bare Si(100), with buckled dimers (p(2×2)) versus methylated amorphous SiO2 (a model of SiOCH), with 2.8 Si-CH3 and 1.4 OH per nm², initial uptake of BCl3 with no inhibitor, precursor at 10 Pa by transition-state theory on HSE06-D3(BJ)//r²SCAN+rVV10 (no better than guessing on published processes) (remark: r2SCAN+rVV10 missed its lab check on sticking probabilities; first steps on ideal surfaces, not a film's selectivity; one patch of a glass that a learned potential made; the slab may have a lower form; this approach missed its lab check on selectivity; uptake on bare Si may be too high) → log10 uptake rate ratio (bare Si to SiOCH) at 400 °C 4.7, log10 uptake rate ratio (bare Si to SiOCH) at 500 °C 3.6